DFT results

Crystal; Symmetry; Method; Remark; Magnetic moment [μ_B/atom]
monoclinic Pb2DyTaO6; C2; GGA-PBEsol; 4f moments left out; 0.00
orthorhombic LiIn2SbO6; Pmn21; r2SCAN+rVV10; -; 0.00
triclinic K2NbO3(OH); P1; r²SCAN; -; 0.00
rhombohedral Rb4BaBi2; R3m; r²SCAN; -; 0.00
orthorhombic Li5O(OH)3; Ama2; r²SCAN; -; 0.00
Al5AsO9; Cmc21; r2SCAN+rVV10; -; 0.00
orthorhombic ScO(OH); Pmn21; r2SCAN+rVV10; -; 0.00
CsPdPtSe3; C2/m; r2SCAN+rVV10; -; 0.00
monoclinic Na2VO2N; C2/c; r2SCAN+rVV10; -; 0.00
trigonal HfAsI; P3m1; r2SCAN+D4; -; 0.00
orthorhombic K2TiO2F2; Imm2; r2SCAN+rVV10; -; 0.00
BaMgIn3; I-4m2; r²SCAN; -; 0.00